First-principles data

Task: estimate the r2SCAN+rVV10 result for Cs2PbZn2Se4 (space group C2/m).
Answer: cesium electric field gradient (Vzz) -5.63 ×10²¹ V/m², EFG asymmetry parameter η at the Cs site 0.37, magnitude of CQ(Cs) 0.467 MHz, maximum cesium nuclear quadrupole resonance (NQR) frequency 0.099 MHz, lead electric field gradient (Vzz) 27.9 ×10²¹ V/m² and EFG asymmetry parameter η at the Pb site 0.05

Q: What does DFT (r2SCAN) give for La3Au4Zn4 (space group Immm)?
A: The zinc electric field gradient (Vzz) is -3.16 ×10²¹ V/m², the EFG asymmetry parameter η at the Zn site is 0.86, the magnitude of CQ(Zn) is 9.33 MHz and the maximum zinc nuclear quadrupole resonance (NQR) frequency is 2.53 MHz.

Q: What does DFT (r2SCAN) give for CuFeRh (space group P4/nmm)?
A: The iron electric field gradient (Vzz) is -0.33 ×10²¹ V/m², the EFG asymmetry parameter η at the Fe site is 0.00, the rhodium electric field gradient (Vzz) is 4.15 ×10²¹ V/m², the EFG asymmetry parameter η at the Rh site is 0.00, the copper electric field gradient (Vzz) is 0.49 ×10²¹ V/m² and the EFG asymmetry parameter η at the Cu site is 0.00.

Q: What does DFT (r2SCAN) give for AuCa2NRu (space group P4/mmm)?
A: The calcium electric field gradient (Vzz) is -3.82 ×10²¹ V/m², the EFG asymmetry parameter η at the Ca site is 0.69, the magnitude of CQ(Ca) is 3.77 MHz, the maximum calcium nuclear quadrupole resonance (NQR) frequency is 0.767 MHz, the ruthenium electric field gradient (Vzz) is -24.9 ×10²¹ V/m² and the EFG asymmetry parameter η at the Ru site is 0.00.

Task: estimate the DFT (r2SCAN) result for AgAu6Ba2Ga (space group R-3m).
Answer: barium electric field gradient (Vzz) -1.52 ×10²¹ V/m², EFG asymmetry parameter η at the Ba site 0.02, magnitude of CQ(Ba) 8.69 MHz, maximum barium nuclear quadrupole resonance (NQR) frequency 4.34 MHz, silver electric field gradient (Vzz) -12.0 ×10²¹ V/m² and EFG asymmetry parameter η at the Ag site 0.01

Task: estimate the DFT (r2SCAN) result for K4RaU3O12 (space group R-3m).
Answer: radium electric field gradient (Vzz) 4.67 ×10²¹ V/m², EFG asymmetry parameter η at the Ra site 0.00, uranium electric field gradient (Vzz) 55.8 ×10²¹ V/m² and EFG asymmetry parameter η at the U site 0.19

Q: What does DFT (r2SCAN) give for double perovskite Ba2O6SbY?
A: The barium electric field gradient (Vzz) is 0.00 ×10²¹ V/m², the yttrium electric field gradient (Vzz) is 0.00 ×10²¹ V/m², the antimony electric field gradient (Vzz) is 0.00 ×10²¹ V/m², the oxygen electric field gradient (Vzz) is 6.53 ×10²¹ V/m², the EFG asymmetry parameter η at the O site is 0.00 and the magnitude of CQ(O) is 4.04 MHz.

Q: What does DFT (r2SCAN) give for AlCuLa (space group Pnma)?
A: The lanthanum electric field gradient (Vzz) is -12.9 ×10²¹ V/m², the EFG asymmetry parameter η at the La site is 0.68, the magnitude of CQ(La) is 64.3 MHz, the maximum lanthanum nuclear quadrupole resonance (NQR) frequency is 13.1 MHz, the copper electric field gradient (Vzz) is 0.99 ×10²¹ V/m² and the EFG asymmetry parameter η at the Cu site is 0.65.